Formula; Symmetry; Case; Functional; Remark; Result
Al1 As2 In3 Sb2; Pmm2, no. 25; -; DFT-PBEsol; -; "longitudinal wave speed cL in a polycrystal 3.971 km s⁻¹; speed of sound (shear waves, polycrystal) 2.151 km s⁻¹; θD from elastic constants 230.4 K"
Ag1 Se4 Si1 Tl1; I-4, no. 82; -; DFT-r2SCAN; -; "density 5.872 g/cm3; average nearest-neighbor distance ⟨dNN⟩ 2.404 Å; unit-cell parameter a 5.796 Å; lattice constant c 11.05 Å; mean bond length between the Tl site and its 4 nearest neighbours 2.705 Å"
Ag3 Y2 Zr1; P-3m1, no. 164; on the lattice of Y2ZrRh3; DFT-r2SCAN; -; ρλ along the c-axis 10.82 10⁻¹⁶ Ω m²
Pd6In3Mg2Ga; Cmmm; -; r2SCAN+SOC; -; formation enthalpy -0.64 eV per atom
Ge1 Hf1 Pd1; Pnma, no. 62; -; PET-OMAD-S (machine-learned potential); -; average volume per atom 16.5 Å³/atom
Ca2PtO4; Pbam; -; vdW-DF-cx; -; θD from elastic constants 444.2 K
InVO4 (indium vanadate); Cmcm, no. 63; +1.5% shear strain between [010] and [001]; DFT-HSE06; -; lowest optical phonon frequency at Γ (imaginary shown as negative) 109.5 cm^-1
Hf2 Mg1 Pd3; P4/mmm, no. 123; -; PET-OMat-S (machine-learned potential); -; "elastic constant C44 42.14 GPa; Poisson's ratio (Voigt–Reuss–Hill average) 0.371"
In2 Nb1 O8 Ta1; P2, no. 3; +0.75% biaxial strain in the (010) plane; DFT-r2SCAN; -; "distance from tantalum to the furthest atom in its first coordination sphere 2.129 Å; strain component in the direction normal to (010) -0.772 %"
Au1 Ti2; I4/mmm, no. 139; -; OFR2; -; calculated band-gap energy 0.00 eV
ZnSe (zinc(II) selenide); P6_3/mmc, no. 194; -; DFT (LDA); -; "electronic DOS in a window of about ±0.2 eV centered on the Fermi energy 0.165 states/eV per atom; Fermi velocity averaged over the Fermi surface 3.880 10⁵ m/s; relative energy vs. the sphalerite-type polymorph 282.8 meV/atom"
Al2 As4 In4 N1 Sb1; Pm, no. 6; -; r2SCAN+D4; doubtful: it includes the strain energy of another functional's geometry; formation enthalpy -0.26 eV per atom
Sr2GeO4; P21/m; -; r2SCAN+D3(BJ); -; ΔE (vs. P21/c phase) 75.55 meV/atom
Hf1 Ir3; Pm-3m, no. 221; +1.5% shear strain between [001] and [110]; HISS; without LO-TO splitting; highest-frequency Γ mode without LO–TO splitting 190 cm^-1
Mg2 Ni1 Sc2; I4/mmm, no. 139; -2% biaxial strain in the (001) plane; MACE-MPA-0 (machine-learned potential); -; "strain energy per atom 4.597 meV/atom; ⟨σ∥⟩ (tension positive) -1.805 GPa"
Al5 As4 Bi2 In1; P3m1, no. 156; -; DFT-r2SCAN; -; calculated band-gap energy 0.00 eV
Ba2 Nb1 O6 Sn1; Fm-3m, no. 225; on the lattice of Ba2SnBiO6; vdW-DF-cx; -; electronic DOS in a window of about ±0.2 eV centered on the Fermi energy 0.189 states/eV per atom
NaBiSSe; R3m; -; MS2; doubtful: it includes the strain energy of another functional's geometry; formation enthalpy -0.77 eV per atom
Au1 Ga1 S1 Se1; I2_12_12_1, no. 24; on the lattice of AgGaSSe; DFT-HSE06; -; calculated lowest direct bandgap 0.685 eV
Ag2CuAl3; Cmmm; -; mBEEF; -; electronic DOS in a window of about ±0.2 eV centered on the Fermi energy 0.349 states/eV per atom
Cu1 La1 O3; R-3c, no. 167; -; DFT-r2SCAN; -; formation enthalpy -2.25 eV per atom
Cd2 Mg1 Se4 Zn1; P-42m, no. 111; -; PET-OMAD-S (machine-learned potential); -; "Hill-averaged shear modulus GH 17.28 GPa; Hill-averaged Young's modulus 46.68 GPa; elastic constant C11 66.36 GPa; elastic constant C12 45.07 GPa; elastic constant C13 45.09 GPa; elastic constant C33 64.35 GPa"
Ag4 S1 Te3 Ti1; Cm, no. 8; -; DFT-r2SCAN; -; average volume per atom 27.5 Å³/atom
Ag1 Bi1 F4; I4_1/amd, no. 141; +2.4% biaxial strain in the (001) plane, other dimensions held; CAM-B3LYP; without LO-TO splitting; highest-frequency Γ mode without LO–TO splitting 409 cm^-1